First-principles data

| Formula | System | Theory | Remark | ΔQ (+2/0) [amu^½ Å] |
|---|---|---|---|---|
| O vacancy in the vicinity of the a-Al₂O₃/a-HfO₂ interface | site with 2 Al and 1 Hf neighbors in amorphous Al₂O₃, 0.9 Å away from interface 1 | hybrid DFT (HSE06) | one site in one model; a lower structure may be missing; this method missed its lab check; includes rebonding | 18.3 |